Simulation summary

When a vacuum-separated ZrO2 (010) slab containing 6 cation layers and constructed from the monoclinic structure (space group P21/c) (lattice relaxed parallel to the surface, original as-cut areas, both faces bare) is calculated with one-shot HSE06 on r²SCAN+rVV10 orbitals and geometries (remark: not checked against measurements; the k-mesh can miss a band edge), the electron affinity (EA) based on the bulk conduction band edge, averaged over the top and bottom surfaces is 3.48 eV.
When bis(acetylacetonato)dioxomolybdenum adsorbed on a full inhibitor layer of butanethiol (bound by BuSH → C4H9S* + ½ H2; 5.9 per nm²), less one molecule per cell, on Mo(110) (clean surface) (1.54 nm² supercell) is calculated with r²SCAN+rVV10 (remark: not checked against measurements), the ΔE_ads for the molecularly adsorbed state (negative = stable) is -0.86 eV.
We ran r²SCAN-D4/SMD//B3LYP-D4 with no outer waters on the aqueous conversion of [Cu(NH3)4(H2O)2]²⁺ (octahedral, doublet) to [Cu(NH3)4]²⁺ (square planar, doublet) (H₂O(l) used to balance the equation) (remark: not checked against measurements) and found that its change in standard Gibbs free energy at 25 °C is 2.6 kJ mol⁻¹.
When the zirconium silicate model compound Si(OH)3-OZr(OH)3 undergoing Si–O cleavage by HF in aqueous medium (with 3 extra explicit water molecules and 1 M etchant, via an associative route other than the lowest route identified) is calculated with ωB97M-V/C-PCM//B3LYP-D4 (remark: this method missed its lab check; the metal has fewer neighbors than in many solids, so may react far more easily than its film; the metal may hold too few waters; forms with a further bridge, which can be much lower, were left out), the Gibbs free energy barrier at 25 °C (largest rise from the reactants or any preceding minimum) is 61.3 kJ mol⁻¹.
When SiH3CH3 adsorbed on the (111) facet of NiSi2 with Si as the terminating layer is calculated with detailed balance with unit sticking on optB88-vdW//rev-vdW-DF2 (remark: the same calculation in rev-vdW-DF2 missed its lab check on binding energies), the log₁₀ of the desorption rate coefficient in s⁻¹ at 200 °C is 11.6, the log₁₀ of the desorption rate coefficient in s⁻¹ at 300 °C is 12.0 and the log₁₀ of the desorption rate coefficient in s⁻¹ at 400 °C is 12.3.
We ran ωB97M-V//ωB97X-D3(BJ) on the gas-phase reaction e + RuF2Cl → RuFCl + F⁺ + 2e (remark: not checked against measurements) and found that its thermochemical threshold at 0 K is 20.79 eV.
We ran r²SCAN on r²SCAN+rVV10 geometries on a surface Si atom (bonded to 3 Si, and to Al of the adsorbate; 0.4 Å below the adsorbate-free surface's top heavy atom) beside intact adsorbed AlCl3 on bare (100)-oriented silicon surface with asymmetric dimers in a primitive (2×2) pattern (coverage = 0.85/nm2) and found that its ground-state partial charge on Si from Bader analysis is -0.47 e and its Q_Bader of Si (final state, incl. core-hole charge) is -1.59 e.
When NO/TaSi2(10-12) adlayer system with Si termination (surface cell area 1.53 nm²) is calculated with rev-vdW-DF2 (remark: the surface itself rearranges; at best metastable in rev-vdW-DF2; a forced packing, past saturation), the Φ at 10.5 adsorbates per nm² is 5.92 eV and the q_Bader per adsorbate (average, 10.5 nm⁻²) is -1.43 e.
We ran PBE0-D3(BJ)/SMD//B3LYP-D4 on the hydrolysis of the Ge-H bond of Ge(SiH3)F2-H (SiGe cluster model) in water (associative pathway in pure water, 3 extra explicit H2O) (remark: this method missed its lab check; ωB97M-V's barriers for Ge and SiGe are far above those from measured etch rates) and found that its Gibbs free energy barrier at 25 °C (largest rise from the reactants or any preceding minimum) is 106.7 kJ mol⁻¹ and its log₁₀(k_TST/s⁻¹) per bond (pure H₂O, 25 °C) is -5.9.
When the gas-phase oxidative addition Ru(C2H5)Cp(CO) + SiH4 → RuH(C2H5)(SiH3)Cp(CO) is calculated with ωB97M-V//ωB97X-D3(BJ), the κ_Eckart (highest TS, 100 °C) is 1, the κ_Eckart (highest TS, 200 °C) is 1, the κ_Eckart (highest TS, 300 °C) is 1 and the κ_Eckart (highest TS, 400 °C) is 1.
We ran r²SCAN+rVV10 on the reaction Hf(MeCp)2Me(OMe) → Hf(MeCp)2(OMe)* + Me* (Hf(MeCp)2Me(OMe) = methoxo(methyl)bis(methylcyclopentadienyl)hafnium) at a full inhibitor layer of aniline (bound by aniline → C6H6N* + ½ H2; 5.4 per nm²), less one molecule per cell, on Cu(111) (clean surface) (1.48 nm² supercell) (remark: not checked against measurements; a lower path may exist; a surface atom is drawn up, over an unknown barrier; from a constrained structure, not a true saddle) and found that its apparent barrier (transition state vs. separated reactants) is 1.88 eV, its activation barrier from the adsorbed state is 2.50 eV and its increase in TS energy caused by the inhibitor, relative to the uninhibited surface, each at its best site is 2.51 eV.
We ran r²SCAN+rVV10 on a gain peak (mostly the antisymmetric C-H stretch of CH3 bonded to Si) in the infrared difference spectrum (after less before, reacting groups only, field normal to the surface, 20 cm-1 line width) of the step O-H* + SiMe3(NMe2) → O-SiMe3* + HNMe2 on Ge(100)-(2×1) surface made up of H–Ge–Ge–OH dimers with all OH groups on one side of the row (cell area 1.3 nm²) (remark: the product may have lower forms) and found that its wave number (harmonic) is 3092 cm⁻¹.
We ran ωB97X-D3(BJ) on gaseous Ta(CH2Ph)Cl4 (name: (benzyl)tetrachlorotantalum) and found that its largest Cl–Ta–Cl bond angle is 171 deg.
When a KNbO3(001) thin-film capacitor (polar tetragonal P4mm phase) with Ir-terminated IrAl(001) electrodes at zero bias (short circuit) (thickness 17 cation planes, terminated by NbO2, IrAl in the CsCl structure strained to match the ferroelectric, abrupt junctions, single-domain state, plane 1 at the interface that P points away from) is calculated with r²SCAN+rVV10 (remark: not checked against measurements; the electrode is strained by up to 6.1%), the average atoms-in-molecules (AIM) charge per cation in cation layer 1 is 2.58 e, the average atoms-in-molecules (AIM) charge per cation in cation layer 2 is 0.83 e, the average atoms-in-molecules (AIM) charge per cation in cation layer 3 is 2.85 e, the average atoms-in-molecules (AIM) charge per cation in cation layer 4 is 0.83 e, the average atoms-in-molecules (AIM) charge per cation in cation layer 5 is 2.86 e and the average atoms-in-molecules (AIM) charge per cation in cation layer 6 is 0.83 e.
When the aqueous-phase reaction between H2O and GeHF2(SiH3) forming H2 and GeF2(OH)(SiH3) (1 M undissociated species in pure water, implicit solvent only) is calculated with PBE0-D3(BJ)/SMD//B3LYP-D4 (remark: checked against only a few measurements), the change in Gibbs energy on reaction at 25 °C is -18.8 kJ mol⁻¹.
When an O atom (of a hydroxyl; neighbours Ga at 2.02 Å (which has 6 O), In at 2.23 Å (5 O), In at 2.48 Å (5 O); H at 0.981 Å; 0.98 Å from the defect) at interstitial H (charge +1; as a hydroxyl; nearest metals In at 2.3 Å, Ga at 2.4 Å, In at 2.5 Å, Ga at 2.6 Å and Ga at 2.9 Å) in amorphous InGaZnO4 is calculated with LAK on r²SCAN geometries (remark: such values missed their lab check; a learned potential made the glass), the electric quadrupole coupling constant C_Q of the O-17 nucleus is -5.23 MHz and the asymmetry parameter of the nuclear quadrupole interaction is 0.25.